Calculated properties

## (001)-oriented ZrAl₃ surface (I4/mmm), D023 structure, 17.2 Å slab, relaxed in the 1×1 cell, cut between atomic planes 2.14 Å apart, with 1 Al per cell outermost on one side and 2 Al per cell on the other, on the side cut with 1 Al per cell outermost, for the Zr atom 0.08 Å below the outermost atom
r2SCAN results
remark: r2SCAN probably overstates the clean faces' magnetism
outward relaxation relative to the bulk-terminated position: -0.06 angstrom
displacement parallel to the surface from the ideal bulk site: 0.00 angstrom
Bader effective charge Q: 0.80 e
shortest Zr-Al interatomic distance: 2.814 angstrom
on-site magnetic moment m: 0.12 μB